## Zr₂Ta₃Cr [R-3m], uniaxial strain ∥ [1-100]: +2.4%
PET-OMAD-S (machine-learned potential) results
energy relative to the unstrained cell: 3.205 meV/atom
uniaxial stress, positive in tension: 2.505 GPa

## LiLa₂AuO₂S₂ [P-4m2]
HSE06 results
calculated smallest direct gap: 2.439 eV
hole mass (harmonic mean over directions): 0.665 m_e

## LaAlHfO₅ [C2/c]
r2SCAN results
hole mass (harmonic mean over directions): 2.587 m_e
median energy of the optical transitions: 9.598 eV

## Ca2Si3O8 [C2/m]
MACE-MPA-0 (machine-learned potential) results
remark: without LO-TO splitting
top optical phonon: 775 cm⁻¹

## Sc2CoGa2 [Amm2]
r2SCAN results
volume: 17 Å³ per atom

## C₂N₄O₄S₃ [C2/c]
r2SCAN+rVV10 results
mean electron mass: 2.87 electron masses

## Ru₃Ag₂NiAl₂ [P4/mmm], in the unit cell of Ru₃Ir₂NiAl₂
PBEsol results
density of states within about 0.2 eV of the Fermi level: 1.084 states/eV per atom
spin polarisation near the Fermi level: 0.16 %
largest spin moment on one atom: 0.882 μB

## PtCu [C2], -1.2% biaxial strain parallel to (100)
r2SCAN results
volume: 13 Å³ per atom